DFT results

Within ωB97M-V/SMD//B3LYP-D4, INT2 for Ge–Si bond cleavage in Ge(SiH3)(OH)2-SiH3 (SiGe cluster model) by aqueous OH⁻ (6 further explicit waters, etchant at 1 mol/L, associative path; at this point: with the bond broken and a new group on the center) is found to have an IAO atomic charge at the Ge centre of 1.30 e and an IAO atomic charge on the departing Si atom of -0.28 e.

Within ωB97M-V/SMD//B3LYP-D4, the second intermediate in the aqueous cleavage of the Ge-Si bond of Ge(SiH3)(OH)F-SiH3 (a cluster model of SiGe) by HF (3 further explicit waters, etchant at 1 mol/L, associative path; at this point: with the bond broken and a new group on the center) is found to have an IAO atomic charge at the Ge centre of 1.42 e and an IAO atomic charge on the departing Si atom of -0.20 e.

the intermediate in the aqueous oxidation of the Ge-Si bond of Ge(OH)3-SiH3 (a cluster model of SiGe) by peracetic acid (3 further explicit waters, etchant at 1 mol/L, multistep oxidation; at this point: with the bond broken and nothing in its place) was studied in ωB97M-V/SMD//B3LYP-D4, where its IAO atomic charge at the Ge centre equals 0.86 e and its IAO atomic charge on the departing Si atom equals 1.01 e.

TS2 for Ge–Si cleavage in GeH2F-SiH3 (SiGe cluster model) by F⁻ in water (3 further explicit waters, etchant at 1 mol/L, direct path with no adduct; at this point: H transfer) was studied in ωB97M-V/SMD//B3LYP-D4, where its IAO atomic charge at the Ge centre equals 1.25 e and its IAO atomic charge on the departing Si atom equals -0.06 e.

Within ωB97M-V/SMD//B3LYP-D4, the third intermediate in the aqueous oxidation of the Ge-Si bond of GeH2F-SiH3 (a cluster model of SiGe) by HO2⁻ (3 further explicit waters, etchant at 1 mol/L, multistep oxidation; at this point: with the bond broken and nothing in its place) is found to have an IAO atomic charge at the Ge centre of 0.12 e and an IAO atomic charge on the departing Si atom of 1.01 e.

the third transition state in the aqueous cleavage of the Ge-Si bond of GeH(OH)2-SiH3 (a cluster model of SiGe) by F⁻ with NH4⁺ (3 further explicit waters, etchant at 1 mol/L, its parts already together, associative path; at this point: H transfer) was studied in ωB97M-V/SMD//B3LYP-D4, where its IAO atomic charge at the Ge centre equals 1.51 e and its IAO atomic charge on the departing Si atom equals -0.06 e.

the aqueous Ge–Si cleavage intermediate of GeH3-SiH3 (cluster model for SiGe) with NH2O⁻ as the attacking species (3 further explicit waters, etchant at 1 mol/L, direct path with no adduct; at this point: with the bond broken and a new group on the center) was studied in ωB97M-V/SMD//B3LYP-D4, where its IAO atomic charge at the Ge centre equals 0.82 e, its IAO atomic charge on the departing Si atom equals -0.32 e and its Wiberg bond order of the new Ge–O bond equals 0.68.

the second intermediate in the aqueous oxidation of the Ge-Si bond of Ge(SiH3)2(OH)-SiH3 (a cluster model of SiGe) by H2O2 with HCl (3 further explicit waters, etchant at 1 mol/L, its parts already together, multistep oxidation; at this point: with the bond broken and nothing in its place) was studied in ωB97M-V/SMD//B3LYP-D4, where its IAO atomic charge at the Ge centre equals -0.08 e and its IAO atomic charge on the departing Si atom equals 1.01 e.

Within ωB97M-V/SMD//B3LYP-D4, the second intermediate in the aqueous cleavage of the Ge-Ge bond of Ge(GeH3)(OH)2-GeH3 (a cluster model of germanium) by OH⁻ (6 further explicit waters, etchant at 1 mol/L, associative path; at this point: with the bond broken and a new group on the center) is found to have an IAO atomic charge at the Ge centre of 1.33 e and an IAO atomic charge on the departing Ge atom of -0.40 e.